Calculated properties

r²SCAN predicts that Cs2CeI3Br3 (space group P1) has a cell volume per atom of 44 Å^3/atom. r2SCAN+rVV10 gives a (11$\bar{2}$0) slab of CoCu$_2$ (space group P$\bar{6}$m2) (7.4 Å thick) (remark: doubtful: it includes the strain energy of another functional's geometry) a specific surface energy of 2.3 J/m². PBEsol+DMFT predicts that Ti substituting for Cd in wurtzite CdS (space group P63mc) (25% Ti) has a largest persistent d-electron local moment in the paramagnet of 1.925 μB and a highest instantaneous on-site magnetic moment of the d electrons of 2.108 μB. vdW-DF-cx gives a sheet of ordered W$_{0.5}$Mo$_{0.5}$S$_{1.5}$Se$_{0.5}$ (space group C2/m) (2L) a calculated energy band gap of 1.3 eV. BEEF-vdW predicts that a (100) slab of HfAu$_5$ (space group C2/m) (4.4 Å thick) has an electron work function of 5.0 eV. r2SCAN+SOC gives a neutral missing Zn atom in Sc$_4$IrPt$_2$Zn (space group R$\bar{3}$m) (32-atom simulation cell, with respect to the elemental phases) a defect formation energy of 0.4 eV. HSE06 gives Ca$_2$Ni$_2$GaC (space group Immm) (remark: doubtful: it includes the strain energy of another functional's geometry) a formation energy of -0.3 eV per atom. PBEsol+DMFT gives neutral Cr on the Te site (site 1 of 2) in CsCrTe$_2$ (space group R3m) (28 atoms per supercell) a largest persistent d-electron local moment in the paramagnet of 4.640 μB and a highest instantaneous on-site magnetic moment of the d electrons of 4.684 μB.